DFT results

We ran CCSD(T)//ωB97X-D3(BJ) on the reaction SnF₂(NH₂)(g) + e⁻ → SnF(NH₂)⁺(g) + F⁻(g) + e⁻ (remark: not checked against measurements) and found that its thermochemical threshold energy at 0 K is 8.68 eV.

When electron-attachment-induced CO loss from gas-phase CoCl(CO) giving CoCl⁻ is calculated with B2GP-PLYP-D3(BJ)//ωB97X-D3(BJ) (remark: not checked against measurements), the thermochemical threshold energy at 0 K is 0.96 eV.